PH3 (space group Ama2) by vdW-DF3-opt2 => theoretical Eg (direct) 4.250 eV
Ti2TaRh (space group Ama2, no. 40) by DFT-PBEsol => ΔEf -0.41 eV per atom
Mg4SSe3 (space group Pmm2, no. 25) by r2SCANh => theoretical band gap 3.86 eV
VMoO2 (space group R-3m, no. 166) by r2SCAN+SOC => DOS within ~0.2 eV of EF 0.592 states/eV per atom
Y2S2Se (space group Immm), on the lattice of Bi2S2Se by DFT-r2SCAN => bulk elastic modulus 38 GPa
AgGaTe2 (space group I-42d), +1.5% biaxial strain in the (001) plane, other dimensions held by MACE-MPA-0 (machine-learned potential) => strain energy Es 3.383 meV per atom, direction-averaged in-plane stress σip (positive for tension) 1.096 GPa
BaAu (space group Pnma, no. 62), uniaxial [010] strain of +1.5% by DFT-r2SCAN => DOS within ~0.2 eV of EF 0.629 states/eV per atom, strain energy Es 0.444 meV per atom, uniaxial stress σ (positive in tension) 0.290 GPa
ScSeCl7 (space group P1, no. 1) by rev-vdW-DF2 (remark: doubtful) => directional harmonic mean hole mass ⟨1/mh*⟩⁻¹ 6.773 m₀
Sc3Ga (space group Pm-3m, no. 221) by rMS-RPBEl => V/N 21.7 Å³/atom
Na2CaMnP2O8 (space group P-3m1, no. 164) by DFT-r2SCAN => ΔEf -2.64 eV per atom
DyAgCu4 (space group F-43m, no. 216) by PET-OMat-S (machine-learned potential) => V/N 15.1 Å³/atom
Fe6InGe (space group P4/mmm, no. 123), +1.5% [110]/[001] shear strain by DFT-PBEsol => magnetic moment per atom 1.68 μB/atom
La3Sn4Ge2 (space group C2/m, no. 12), lattice fixed to that of La3Al4Ge2 by DFT-HSE06 => theoretical band gap 0.00 eV
C8H6N2S6 (space group P2_1/c, no. 14), at 0.5 GPa by HSE06+D3(BJ) => theoretical Eg (direct) 1.297 eV, directional harmonic mean hole mass ⟨1/mh*⟩⁻¹ 0.973 m₀
NbNi2 (space group Fd-3m, no. 227), +0.8% (001) biaxial strain by DFT-PBEsol => theoretical band gap 0.00 eV
Fe3SnCd2 (space group P4/mmm, no. 123) by TASK => DOS within ~0.2 eV of EF 0.693 states/eV per atom, spin polarization near the Fermi level -64.57 %, largest atomic spin magnetic moment 3.158 μB
Li2CdSiTe4 (space group I-42m, no. 121), uniaxial [001] strain of -2.25% by DFT-HSE06 => a-axis length 6.255 Å, c 12.34 Å, volumetric mass density 4.572 g/cm³, mean nearest-neighbor separation 2.610 Å, shortest Li–X distance (X in the first shell) 2.708 Å, longest Li–X distance (X = first-shell neighbor) 2.708 Å
Ba2HgS3 (space group Pnma, no. 62) by DFT-PBEsol => theoretical Eg (direct) 1.403 eV
ZrSiO4 (space group I4_1/amd, no. 141), +1% (110) biaxial strain by DFT-r2SCAN => strain energy Es 2.082 meV per atom, direction-averaged in-plane stress σip (positive for tension) 3.244 GPa
Nb5CN4 (space group R-3m, no. 166) by SevenNet-0 (machine-learned potential) => lowest zone-center optical phonon frequency (negative if imaginary) 50.63 cm⁻¹
MgCdTeSe (space group P4/mmm, no. 123) by MS-B86bl (remark: doubtful: it includes the strain energy of another functional's geometry) => ΔEf -0.64 eV per atom
HfCrAl6 (space group P4/mmm, no. 123), spiral order, spins rotating in 120° steps by SOGGA => DOS within ~0.4 eV of EF 0.432 states/eV per atom, largest atomic spin magnetic moment 1.429 μB
K5AgO2Se (space group P4/mmm), on the lattice of K5AgO2Po by DFT-HSE06 => theoretical band gap 2.59 eV
Ga6AlPSb6 (space group Imm2, no. 44) by DFT-r2SCAN => volumetric mass density 5.207 g/cm³, mean nearest-neighbor separation 2.572 Å, a-axis length 4.269 Å, cell length b 29.92 Å, c 6.027 Å, average of the 4 shortest interatomic distances from the P site 2.439 Å
Rb4KNaLi2Te4 (space group I-42m, no. 121), lattice fixed to that of Rb4NaAgLi2Te4 by DFT-PBEsol => modulus of rigidity (Hill average) 8.59 GPa, modulus of elasticity (Hill average) 23.20 GPa, C11 44.91 GPa, C12 12.02 GPa, C13 21.18 GPa
Rh3CoCu6Al2 (space group Cm, no. 8) by SevenNet-0 (machine-learned potential) (remark: without LO-TO splitting) => highest optical phonon frequency at Γ 331 cm⁻¹
Hf2TiCrN4 (space group Pmm2, no. 25) by DFT-r2SCAN => DOS within ~0.2 eV of EF 0.356 states/eV per atom, spin polarization near the Fermi level 0.64 %, largest atomic spin magnetic moment 2.740 μB
WCo4NiSi9 (space group R3m, no. 160) by WC => DOS within ~0.4 eV of EF 0.324 states/eV per atom
Ag2InSbSe4 (space group Fmmm, no. 69) by DFT-PBEsol => DOS within ~0.4 eV of EF 0.417 states/eV per atom, ΔE relative to the I-4m2 configuration 41.31 meV per atom
Pb3CdSe4 (space group Amm2), at 1 GPa by r2SCAN+rVV10 => longest Se–X distance (X = first-shell neighbor) 3.139 Å, volume change -2.600 %
Sr2Zn3Al5 (space group P-4m2, no. 115) by DFT-HSE06 => theoretical band gap 0.00 eV
Zr2Te (space group Cmcm, no. 63) by HSEsol+SOC => DOS within ~0.2 eV of EF 0.419 states/eV per atom